simple cubic selenium, at 4.5 GPa by PBE+D3(BJ) (remark: doubtful) => enthalpy relative to the C2/m phase 1.29 meV/atom
GeF2 (P42/mnm) by DFT-LDA => theoretical minimum direct energy gap 2.938 eV
SnGeC6 (P-42m) by DFT (PBE) => theoretical minimum direct energy gap 0.917 eV
intermetallic CoAgAl2 (P4/mmm, No. 123), on the lattice of CoCuAl2 by DFT (PBEsol) => electronic density of states near the Fermi level (within about 0.2 eV) 0.407 states/eV per atom, mean Fermi velocity ⟨vF⟩ 5.557 10⁵ m/s, spin polarisation near the Fermi level -17.79 %
ordered W0.75Mo0.25Se2 (Pmm2, No. 25), +1.6% uniaxial strain along [100], other dimensions held by rev-vdW-DF2 (remark: doubtful) => electron effective mass m* 0.76 m_0
beryllium germanide Be2Ge (Fm-3m, No. 225), +0.75% biaxial strain in the (110) plane by MACE-MPA-0 (machine-learned potential) => E(ε) − E(0) 0.835 meV/atom, average in-plane stress (σxx + σyy)/2 (tensile > 0) 1.381 GPa
AsGaIn2Sb2 (Imm2, No. 44), +1.2% biaxial strain in the (010) plane by r2SCAN meta-GGA => unit-cell edge length a 4.474 Å, b lattice parameter 13.24 Å, lattice constant c 6.332 Å, density 5.470 g/cc, average nearest-neighbor distance ⟨dNN⟩ 2.637 Å, smallest first-neighbour distance of indium 2.658 Å
Cd3SSe2 (P-3m1) by DFT-LDA => average volume per atom 21.1 Å3/atom
Hg5S3SeTe (R3m, No. 160) by DFT (PBE) => average volume per atom 29.7 Å3/atom
intermetallic Cd3In (I4/mmm, No. 139), at 8 GPa by PET-OMat-S (machine-learned potential) => average volume per atom 20.6 Å3/atom
Ta3NbO10 (Pmm2) by r2SCAN meta-GGA => unit-cell edge length a 3.832 Å, b lattice parameter 7.340 Å, lattice constant c 6.202 Å, density 7.575 g/cc, average nearest-neighbor distance ⟨dNN⟩ 1.930 Å, smallest first-neighbour distance of tantalum 1.918 Å
AsFMg2 (R3m, No. 160) by DFT (PBE) => electron effective mass m* 0.12 m_0